DFT results

LAK on r²SCAN geometries predicts that SiGe (space group F-43m) doped with 8.7×10²⁰ cm⁻³ P occupying 3.7% of the Si sublattice (ordered alloy phase, periodic dopants in the neutral charge state, undoped r2SCAN lattice vectors, spin-orbit effects omitted) (remark: the same calculation in HSE06 missed its lab check) has an optical effective mass of the electrons of 0.403 m_e and a unscreened plasma energy of 1.72 eV. DFT-r2SCAN predicts that crystalline InGaZnO4 (R3m) at a substitutional La doping level of 3.1×10²¹/cm³ (Zn-site fraction 25%) (Ga and Zn ordered into separate layers, periodic impurities in the neutral charge state, lattice vectors from r2SCAN before doping, SOC off) (remark: the same calculation in HSE06 missed its lab check) has an optical effective mass of the electrons of 0.675 m_e and a unscreened plasma energy of 2.50 eV. TASK on r²SCAN geometries gives InAs (space group F-43m) doped with 6.6×10²⁰ cm⁻³ S occupying 3.7% of the As sublattice (periodic doping, neutral charge state, lattice vectors held at pristine r2SCAN+rVV10 values, SOC off) (remark: the same calculation in HSE06 missed its lab check; the sampled k-points may miss some valleys) an optical effective mass of the electrons of 0.274 m_e and a unscreened plasma energy of 1.82 eV. LAK on r²SCAN geometries gives InP (space group F-43m) doped with 6.1×10²⁰ cm⁻³ S occupying 3.12% of the P sublattice (periodic doping, neutral charge state, lattice vectors held at pristine r2SCAN+rVV10 values, SOC off) (remark: the same calculation in HSE06 missed its lab check; the sampled k-points may miss some valleys) an optical effective mass of the electrons of 0.301 m_e and a unscreened plasma energy of 1.67 eV. DFT-r2SCAN predicts that crystalline InGaZnO4 (R3m) at a substitutional Si doping level of 3.1×10²¹/cm³ (Zn-site fraction 25%) (Ga and Zn ordered into separate layers, periodic impurities in the neutral charge state, lattice vectors from r2SCAN before doping, SOC off) (remark: the same calculation in HSE06 missed its lab check) has an optical effective mass of the electrons of 0.884 m_e and a unscreened plasma energy of 3.09 eV. HSE06 on r²SCAN geometries gives As-doped 4H-SiC (P6₃mc, 3.0×10²¹ cm⁻³, 6.25% of Si sites substituted) (neutral dopants periodically arranged on quasi-cubic sites (4 C neighbors, symmetry 3m), undoped lattice constants from r2SCAN, SOC omitted) (remark: this method missed its lab check; another form is close in energy, and other methods may prefer it) an optical effective mass of the electrons of 0.494 m_e and a unscreened plasma energy of 2.91 eV. DFT-r2SCAN gives Si3Ge:Te (P-4m2, [Te] = 2.5×10²⁰ cm⁻³, 2.08% of Ge sites) (ordered alloy phase, periodic dopants in the neutral charge state, undoped r2SCAN lattice vectors, spin-orbit effects omitted) (remark: the same calculation in HSE06 missed its lab check; the mass is rough, as the band is strongly mixed; the sampled k-points may miss some valleys) an optical effective mass of the electrons of 0.476 m_e and a unscreened plasma energy of 1.21 eV. HSE06 on r²SCAN geometries gives Bi-doped SiGe (F-43m, 6.25% of Ge sites substituted, 1.5×10²¹ cm⁻³) (ordered alloy phase, periodic dopants in the neutral charge state, undoped r2SCAN lattice vectors, spin-orbit effects omitted) (remark: this method missed its lab check; the sampled k-points may miss some valleys) an optical effective mass of the electrons of 0.367 m_e and a unscreened plasma energy of 2.35 eV.